Simulation summary

| Compound | Space group | System | Theory | Remark | Result |
|---|---|---|---|---|---|
| first transition state in the aqueous oxidation of the Si-Si bond of Si(OH)F-Si on an edge of a ten-atom cage cut from silicon and capped with H, as on a (100) face (a cluster model of silicon) by H2O2 with F⁻ | - | 3 further explicit waters, etchant at 1 mol/L, its parts already together, multistep oxidation; at this point: Si-O forms and 2 H transfers | ωB97M-V/SMD//B3LYP-D4 | - | Wiberg bond index (WBI) for the Si-Si bond to the departing group 0.87; charge of the central Si in Knizia's intrinsic atomic orbital scheme 1.17 e; IAO charge q(Si) of the leaving atom -0.04 e; forming-bond Si–O Wiberg index 0.38 |
| oxygen vacancy with 2 incorporated fluorine atoms near the interface of amorphous La₂O₃ on amorphous HfO₂ | - | at a depth of 0.5 Å in amorphous HfO₂ from interface 1 | HSE | one site in one model; shallow levels aren't counted; includes a wider rearrangement of the stack; its depth differs with its charge | stable charge state at the a-La₂O₃ VBM 4 e; q(EF = E_CBM), a-La₂O₃ 0.00 e |
| bare Ta(110) | - | ordered monolayer of the phosphonic acid C6H7O3P (R-PO(OH)2 → RPO3* + H2, R = phenyl), 3.72 molecules per nm², 2 per cell | rev-vdW-DF2 | - | average number of bonds formed with the substrate 5 per molecule; bond length ⟨r(O_mol–Ta_surf)⟩ 2.24 Å |
| YAG (Y3Al5O12) | Ia-3d | Gd on Y's site | r²SCAN | - | Bader charge on Gd for defect charge state q = 0 2.21 e |